Calculated properties

Compound & Symmetry & Method & Formation energy [eV/atom] \\
\hline
Hf4 Se5 Te3 & Pm & rVV10 & -1.1 \\